Calculated properties

Q: What does r²SCAN+rVV10//rev-vdW-DF2 give for MoOCl4(a) → MoOCl3(a) + Cl(a) on the Mo(110) surface with a preadsorbed oxygen density of 5.3 atoms/nm² (A = 1.12 nm²) (remark: the same calculation in rev-vdW-DF2 missed its lab check on clean surfaces' barriers; the layer rearranges into a higher form than its reference, and a lower one may exist)?
A: The Ea,app (from the gas-phase reactant) is -5.65 eV.